{"formula": "MnFe₃Al₄", "sg": "No. 139", "xc": "r²SCAN", "shear modulus [GPa]": 57, "Young's modulus [GPa]": 148}
{"formula": "La₂ZrO₅", "sg": "No. 62", "xc": "r²SCAN", "shear modulus [GPa]": 53, "Young's modulus [GPa]": 139}
{"formula": "Zr₅Sb₃S", "sg": "No. 193", "xc": "r²SCAN", "shear modulus [GPa]": 58, "Young's modulus [GPa]": 150}
{"formula": "Mg₃In₂S₆", "sg": "No. 146", "xc": "r2SCAN+rVV10", "shear modulus [GPa]": 17, "Young's modulus [GPa]": 44}
{"formula": "CoGa2Al6", "sg": "P-62m", "xc": "r²SCAN", "shear modulus [GPa]": 44, "Young's modulus [GPa]": 113}
{"formula": "ordered In₀.₅Ga₀.₅Bi", "sg": "No. 115", "xc": "r2SCAN+rVV10", "shear modulus [GPa]": 14, "Young's modulus [GPa]": 37}
{"formula": "ScTiAs", "sg": "No. 129", "xc": "GGA-PBEsol", "shear modulus [GPa]": 66, "Young's modulus [GPa]": 166}
{"formula": "ordered CdSe₀.₈S₀.₂", "sg": "No. 160", "xc": "r²SCAN", "shear modulus [GPa]": 16, "Young's modulus [GPa]": 43}
{"formula": "Hf₃AlN", "sg": "No. 63", "xc": "r²SCAN", "shear modulus [GPa]": 108, "Young's modulus [GPa]": 264, "experimental value": "Hf3AlN (phase not stated): shear modulus = 100 GPa (ceramic), Young's modulus = 246 GPa (ceramic)"}
{"formula": "Sc2AsTe", "sg": "R-3m", "xc": "r²SCAN", "shear modulus [GPa]": 52, "Young's modulus [GPa]": 127}
{"formula": "low-temperature Mn₄Al₁₁", "xc": "r²SCAN", "shear modulus [GPa]": 79, "Young's modulus [GPa]": 184}
{"formula": "Mg3Ni2Zn", "sg": "Fd-3m", "xc": "r²SCAN", "shear modulus [GPa]": 41, "Young's modulus [GPa]": 105}
{"formula": "USe₂Br₂", "sg": "No. 2", "xc": "r2SCAN+rVV10", "shear modulus [GPa]": 10, "Young's modulus [GPa]": 25}
{"formula": "Y5Sb4S", "sg": "I4/m", "xc": "r²SCAN", "shear modulus [GPa]": 43, "Young's modulus [GPa]": 107}
{"formula": "WAs₂", "sg": "No. 12", "xc": "r²SCAN", "shear modulus [GPa]": 95, "Young's modulus [GPa]": 238}
{"formula": "Ba₂W₃O₁₀", "sg": "No. 12", "xc": "r²SCAN", "shear modulus [GPa]": 69, "Young's modulus [GPa]": 176}